{"formula": "3C-SiC (F-43m) with Bi on 1.56% of the Si sites (7.6×10²⁰ cm⁻³)", "case": "periodic array of neutral dopants, at the undoped r2SCAN lattice, no spin-orbit coupling", "xc": "LAK on r²SCAN geometries", "remark": "not checked against measurements", "band velocity relative to the undoped band's (corrected for the array's band folding, at the Fermi surface)": 0.99, "spectral weight kept by the unfolded band (at the Fermi surface) [%]": 99, "share of the band on Bi (at the Fermi surface) [%]": 2.8, "share of the band on the replaced atom before doping (at the Fermi surface) [%]": 1.2}
{"formula": "SiGe (F-43m) with Sn on 6.25% of the Si sites (1.5×10²¹ cm⁻³)", "case": "ordered alloy, periodic array of neutral dopants, at the undoped r2SCAN lattice, no spin-orbit coupling", "xc": "LAK on r²SCAN geometries", "remark": "not checked against measurements", "band velocity relative to the undoped band's (corrected for the array's band folding, conduction band, at the level that one electron per dopant would reach)": 1.01, "spectral weight kept by the unfolded band (conduction band, at the level that one electron per dopant would reach) [%]": 97, "share of the band on Sn (conduction band, at the level that one electron per dopant would reach) [%]": 3.9, "share of the band on the replaced atom before doping (conduction band, at the level that one electron per dopant would reach) [%]": 3.0}
{"formula": "hexagonal GaN (P63mc) in which Ge substitutes for 2.08% of the Ga (dopant concentration 9.2×10²⁰ cm⁻³)", "case": "periodically repeated neutral dopants, lattice constants fixed at the undoped r2SCAN values, no SOC", "xc": "TASK on r²SCAN geometries", "remark": "not checked against measurements", "band velocity relative to the undoped band's (corrected for the array's band folding, at the Fermi surface)": 1, "spectral weight kept by the unfolded band (at the Fermi surface) [%]": 97, "share of the band on Ge (at the Fermi surface) [%]": 2.4, "share of the band on the replaced atom before doping (at the Fermi surface) [%]": 0.8}
{"formula": "zinc-blende SiC (3C, F-43m) containing 4.5×10²⁰ Ga atoms/cm³ in place of 0.926% of the Si atoms", "case": "periodically repeated neutral dopants, lattice constants fixed at the undoped r2SCAN values, no SOC", "xc": "TASK on r²SCAN geometries", "remark": "not checked against measurements", "band velocity relative to the undoped band's (corrected for the array's band folding, at the Fermi surface)": 0.91, "spectral weight kept by the unfolded band (at the Fermi surface) [%]": 72, "share of the band on Ga (at the Fermi surface) [%]": 3.6, "share of the band on the replaced atom before doping (at the Fermi surface) [%]": 0.2}
{"formula": "Si₃Ge:N (P-4m2, [N] = 7.5×10²⁰ cm⁻³, 2.08% of Si sites)", "case": "ordered alloy, periodic array of neutral dopants, site beside 4 Si, at the undoped r2SCAN lattice, site symmetry m, no spin-orbit coupling", "xc": "HSE06 on r²SCAN geometries", "remark": "not checked against measurements", "band velocity relative to the undoped band's (corrected for the array's band folding, conduction band, at the level that one electron per dopant would reach)": 0.74, "spectral weight kept by the unfolded band (conduction band, at the level that one electron per dopant would reach) [%]": 65, "share of the band on N (conduction band, at the level that one electron per dopant would reach) [%]": 3.1, "share of the band on the replaced atom before doping (conduction band, at the level that one electron per dopant would reach) [%]": 1.5}
{"formula": "bulk Si (Fd-3m) containing In_Si defects at a site fraction of 1.85% (9.2×10²⁰ cm⁻³)", "case": "periodically repeated neutral dopants, lattice constants fixed at the undoped r2SCAN values, no SOC", "xc": "HSE06 on r²SCAN geometries", "remark": "not checked against measurements; its carriers are neither clearly free nor bound", "band velocity relative to the undoped band's (corrected for the array's band folding, valence band, at the level that one hole per dopant would reach)": 0.97, "spectral weight kept by the unfolded band (valence band, at the level that one hole per dopant would reach) [%]": 65, "share of the band on In (valence band, at the level that one hole per dopant would reach) [%]": 14, "share of the band on the replaced atom before doping (valence band, at the level that one hole per dopant would reach) [%]": 1.9}
{"formula": "ZnO (P63mc) at a doping level of 1.2×10²¹ cm⁻³ (2.78% substitution of Zn by Be)", "case": "periodically repeated neutral dopants, lattice constants fixed at the undoped r2SCAN values, no SOC", "xc": "HSE06 on r²SCAN geometries", "remark": "not checked against measurements", "band velocity relative to the undoped band's (corrected for the array's band folding, conduction band, at the level that one electron per dopant would reach)": 0.99, "spectral weight kept by the unfolded band (conduction band, at the level that one electron per dopant would reach) [%]": 98, "share of the band on Be (conduction band, at the level that one electron per dopant would reach) [%]": 0.5, "share of the band on the replaced atom before doping (conduction band, at the level that one electron per dopant would reach) [%]": 1.3}
{"formula": "2H-WS₂ (space group P63/mmc) with Nb replacing 4.17% of the W atoms (7.7×10²⁰ cm⁻³)", "case": "layered bulk crystal, periodic neutral dopants, pristine r2SCAN+rVV10 cell, no SOC", "xc": "r²SCAN on r²SCAN+rVV10 geometries", "remark": "not checked against measurements", "band velocity relative to the undoped band's (corrected for the array's band folding, at the Fermi surface)": 0.98, "spectral weight kept by the unfolded band (at the Fermi surface) [%]": 90, "share of the band on Nb (at the Fermi surface) [%]": 6.4, "share of the band on the replaced atom before doping (at the Fermi surface) [%]": 2.8}
{"formula": "Br-doped β-Ga₂O₃ (C2/m, 5.56% of O sites substituted, 3.2×10²¹ cm⁻³)", "case": "periodic array of neutral dopants, site beside 3 Ga (1 of them tetrahedral), at the undoped r2SCAN lattice, no spin-orbit coupling", "xc": "TASK on r²SCAN geometries", "remark": "not checked against measurements; forms that distort the whole host were lower; the mass is rough, as the band is strongly mixed", "band velocity relative to the undoped band's (corrected for the array's band folding, at the Fermi surface)": 0.88}
{"formula": "crystalline InGaZnO₄ (R3m) at a substitutional Al doping level of 3.1×10²¹/cm³ (Ga-site fraction 25%)", "case": "Ga and Zn ordered into separate layers, periodic impurities in the neutral charge state, lattice vectors from r2SCAN before doping, SOC off", "xc": "r2SCAN", "remark": "not checked against measurements", "band velocity relative to the undoped band's (corrected for the array's band folding, conduction band, at the level that one electron per dopant would reach)": 0.98, "spectral weight kept by the unfolded band (conduction band, at the level that one electron per dopant would reach) [%]": 98, "share of the band on Al (conduction band, at the level that one electron per dopant would reach) [%]": 1.3, "share of the band on the replaced atom before doping (conduction band, at the level that one electron per dopant would reach) [%]": 4.3}
{"formula": "bulk Ge (Fd-3m) containing Sb_Ge defects at a site fraction of 0.781% (3.4×10²⁰ cm⁻³)", "case": "periodically repeated neutral dopants, lattice constants fixed at the undoped r2SCAN values, no SOC, L-point conduction band edge", "xc": "TASK on r²SCAN geometries", "remark": "not checked against measurements", "band velocity relative to the undoped band's (corrected for the array's band folding, at the Fermi surface)": 1, "spectral weight kept by the unfolded band (at the Fermi surface) [%]": 99, "share of the band on Sb (at the Fermi surface) [%]": 2.1, "share of the band on the replaced atom before doping (at the Fermi surface) [%]": 0.8}
{"formula": "β-Ga2O3 (C2/m) with Sc on 4.17% of the Ga sites (1.6×10²¹ cm⁻³)", "case": "periodic array of neutral dopants, site beside 6 O, at the undoped r2SCAN lattice, site symmetry m, no spin-orbit coupling", "xc": "TASK on r²SCAN geometries", "remark": "not checked against measurements", "band velocity relative to the undoped band's (corrected for the array's band folding, conduction band, at the level that one electron per dopant would reach)": 0.99, "spectral weight kept by the unfolded band (conduction band, at the level that one electron per dopant would reach) [%]": 96, "share of the band on Sc (conduction band, at the level that one electron per dopant would reach) [%]": 0.6, "share of the band on the replaced atom before doping (conduction band, at the level that one electron per dopant would reach) [%]": 2.1}
{"formula": "2H-MoS₂ (space group P63/mmc) with Nb replacing 4.17% of the Mo atoms (7.7×10²⁰ cm⁻³)", "case": "layered bulk crystal, periodic neutral dopants, pristine r2SCAN+rVV10 cell, no SOC", "xc": "TASK on r²SCAN+rVV10 geometries", "remark": "not checked against measurements", "band velocity relative to the undoped band's (corrected for the array's band folding, at the Fermi surface)": 0.97, "spectral weight kept by the unfolded band (at the Fermi surface) [%]": 88, "share of the band on Nb (at the Fermi surface) [%]": 5.5, "share of the band on the replaced atom before doping (at the Fermi surface) [%]": 2.9}
{"formula": "ZnO (P63mc) with Sc on 2.78% of the Zn sites (1.2×10²¹ cm⁻³)", "case": "periodic array of neutral dopants, at the undoped r2SCAN lattice, no spin-orbit coupling", "xc": "r2SCAN", "remark": "not checked against measurements", "band velocity relative to the undoped band's (corrected for the array's band folding, at the Fermi surface)": 0.99, "spectral weight kept by the unfolded band (at the Fermi surface) [%]": 98, "share of the band on Sc (at the Fermi surface) [%]": 1.0, "share of the band on the replaced atom before doping (at the Fermi surface) [%]": 1.2}
{"formula": "3C-SiC (F-43m) with As on 3.12% of the Si sites (1.5×10²¹ cm⁻³)", "case": "periodic array of neutral dopants, at the undoped r2SCAN lattice, no spin-orbit coupling", "xc": "TASK on r²SCAN geometries", "remark": "not checked against measurements", "band velocity relative to the undoped band's (corrected for the array's band folding, at the Fermi surface)": 0.99, "spectral weight kept by the unfolded band (at the Fermi surface) [%]": 99, "share of the band on As (at the Fermi surface) [%]": 4.7, "share of the band on the replaced atom before doping (at the Fermi surface) [%]": 2.3}
{"formula": "InP (F-43m) with Be on 6.25% of the In sites (1.2×10²¹ cm⁻³)", "case": "periodic array of neutral dopants, at the undoped r2SCAN+rVV10 lattice, no spin-orbit coupling", "xc": "HSE06 on r²SCAN geometries", "remark": "not checked against measurements", "band velocity relative to the undoped band's (corrected for the array's band folding, at the Fermi surface)": 0.97, "spectral weight kept by the unfolded band (at the Fermi surface) [%]": 96, "share of the band on Be (at the Fermi surface) [%]": 0.9, "share of the band on the replaced atom before doping (at the Fermi surface) [%]": 1.6}